Simulation summary

formula  space group  case  theory  result
Al₅P₃As₂(010) surface  Cm  7.8 Å thin film  r2SCAN  specific surface energy 0.9 J/m^2
TaMoB  -  (001) thin film, around 8 Å in thickness, indices relative to the ordered structure's axes, outermost Mo exchanged for Re  HSE06  workfunction 3.9 eV
Mn₂Ga₂Sn(0001) surface  P3̄m1  5.0 Å thin film  optPBE-vdW  density of states within about 0.2 eV of the Fermi energy 0.785 states/eV per atom; spin polarization near EF -65.10 %; maximum local spin moment 3.530 μ_B
GaMoO₄F(001) surface  P4/nmm  8.0 Å thin film  PBEsol  specific surface energy 0.2 J/m^2